DFT results

Calculations on the C2H5 + O → C2H4 + OH reaction with all species adsorbed on Rh(100) with harmonic transition-state theory on RPBE//rev-vdW-DF2 (remark: a lower path, on which other bonds change too, may exist) yield a log₁₀(k1/s⁻¹), forward step, per site with θ = 1 for each adsorbed reactant, T = 200 °C of 4.9, a log₁₀(k1/s⁻¹), forward step, per site with θ = 1 for each adsorbed reactant, T = 300 °C of 6.2, a log₁₀(k1/s⁻¹), forward step, per site with θ = 1 for each adsorbed reactant, T = 400 °C of 7.1 and a log10 of the reverse rate constant in s⁻¹ at 300 °C, per site at unit coverages of 2.8.
Calculations on the surface reaction BH3* → BH2* + H* over Ir(111) at a Me-amd coverage of 2.5 per nm² (1.61 nm² cell, Me-amd: N,N'-dimethylacetamidinate) with harmonic transition-state theory on r2SCAN+rVV10//rev-vdW-DF2 (remark: the same calculation in rev-vdW-DF2 missed its lab check on clean surfaces' barriers; no saddle was found on the path; further bonds break past the saddle) yield a log10 kf(200 °C) in s⁻¹ of 13.0, a log10 kf(300 °C) in s⁻¹ of 13.1, a log10 kf(400 °C) in s⁻¹ of 13.1 and a log10 of the reverse rate constant in s⁻¹ at 300 °C, per site at unit coverages of 12.4.